First-principles data

formula  space group  system  method  result
(100) Mo2MgSi2 surface  P4/mbm, No. 127  13.2 Å thick layer  r2SCAN meta-GGA  vacuum work function 4.29 eV
SrAu2Zn2  I4/mmm  Cd substituting for Zn, 25% Cd  r2SCAN meta-GGA  cell length a 4.304 angstrom; length of lattice vector c 11.93 angstrom; average bond length at the dopant site (4 nearest neighbors) 2.762 angstrom; atomic volume change ΔΩ/Ω0 3.627 %